transition-state theory with Eckart tunneling on PW6B95-D3(BJ)//ωB97X-D3(BJ) predicts that the gas-phase ligand exchange SiHCl3 + AlH(CH3)2 → SiH2Cl2 + Al(CH3)2Cl (remark: not checked against measurements; overstated, as the saddle lies below the reactants) has a base-10 logarithm of the limiting high-pressure rate constant k∞ in cm³ molecule⁻¹ s⁻¹ at 100 °C of -14.0, a base-10 logarithm of the limiting high-pressure rate constant k∞ in cm³ molecule⁻¹ s⁻¹ at 200 °C of -14.2, a base-10 logarithm of the limiting high-pressure rate constant k∞ in cm³ molecule⁻¹ s⁻¹ at 300 °C of -14.3 and a base-10 logarithm of the limiting high-pressure rate constant k∞ in cm³ molecule⁻¹ s⁻¹ at 400 °C of -14.3.